First-principles data

- LaAg2Zn (space group R-3m), (10-10) surface, 7.9 Å film: r²SCAN nearest-neighbor distance averaged over all atoms 2.804 angstrom, separation of the film's two opposite outermost atomic planes 6.338 angstrom, shortest nearest-neighbor distance 2.618 angstrom